Simulation summary

At the DFT-r2SCAN level, trigonal CsSc₂S₃ (space group P3̄m1) shows a γ (most stable face and termination) of 0.35 J/m2 and an electron work function for the energetically most favorable surface orientation and termination of 1.98 eV.